Calculated properties

crystal & symmetry & system & theory & remark & result \\
\hline
AuCs & #221 & -1.2% biaxial strain parallel to (110) & RPBE+D3 & doubtful & effective mass of electrons 0.31 m₀ \\
PbSb2O6 & P-31m & - & DFT-PBEsol & - & hole effective mass (harmonic mean over directions) 0.672 m₀ \\
hexagonal VB$_2$ & - & at a pressure of 15 GPa & DFT (LDA) & - & DOS near E$_F$ (about ±0.2 eV) 0.359 states/eV per atom; ⟨v$_F$⟩ 5.449 10⁵ m/s \\
MoTiTaP$_3$ & #156 & - & DFT (r2SCAN) & - & incompressibility 187 GPa \\